NiFeN [P4/mmm] by r2SCAN -> partial DOS of Ni 3d states at EF per eV and Ni atom 0.59, partial DOS of Fe 3d states at EF per eV and Fe atom 0.82, partial DOS of N 2p states at EF per eV and N atom 0.21
Y2RuGaC [P4/mmm] by r2SCAN -> partial DOS of Y 4d states at EF per eV and Y atom 0.51, partial DOS of Ru 4d states at EF per eV and Ru atom 0.77, partial DOS of Ga 4s states at EF per eV and Ga atom 0.058, partial DOS of Ga 4p states at EF per eV and Ga atom 0.51, partial DOS of C 2p states at EF per eV and C atom 0.20
Sc2Ru5GaB2 (scandium ruthenium gallium boride) [P4/mbm, #127] by r2SCAN -> partial DOS of Sc 3d states at EF per eV and Sc atom 0.38, partial DOS of Ru 4d states at EF per eV and Ru atom 1.16, partial DOS of Ga 4s states at EF per eV and Ga atom 0.013, partial DOS of Ga 4p states at EF per eV and Ga atom 0.24, partial DOS of B 2p states at EF per eV and B atom 0.19
V-Mn-Ga compound V5Mn4Ga [P4/mmm, #123] by r2SCAN -> partial DOS of V 3d states at EF per eV and V atom 0.92, partial DOS of Mn 3d states at EF per eV and Mn atom 0.38, partial DOS of Ga 4s states at EF per eV and Ga atom 0.047, partial DOS of Ga 4p states at EF per eV and Ga atom 0.20
Sc5Bi2 [Cmcm] by r2SCAN -> partial DOS of Sc 3d states at EF per eV and Sc atom 1.06, partial DOS of Bi 6s states at EF per eV and Bi atom 0.005, partial DOS of Bi 6p states at EF per eV and Bi atom 0.068
NaCl-type gadolinium phosphide by r2SCAN -> partial DOS of Gd 5d states at EF per eV and Gd atom 0.064, partial DOS of Gd 4f states at EF per eV and Gd atom 0.010, partial DOS of P 3p states at EF per eV and P atom 0.073
La3Fe2Pd2Ge4 [Immm] by r2SCAN -> partial DOS of La 5d states at EF per eV and La atom 0.50, partial DOS of La 4f states at EF per eV and La atom 0.053, partial DOS of Fe 3d states at EF per eV and Fe atom 0.28, partial DOS of Pd 4d states at EF per eV and Pd atom 0.13, partial DOS of Ge 4s states at EF per eV and Ge atom 0.007, partial DOS of Ge 4p states at EF per eV and Ge atom 0.26
Nd-Mg-Ag compound NdMg2Ag [Fm-3m, #225] by r2SCAN -> partial DOS of Nd 5d states at EF per eV and Nd atom 0.98, partial DOS of Ag 4d states at EF per eV and Ag atom 0.060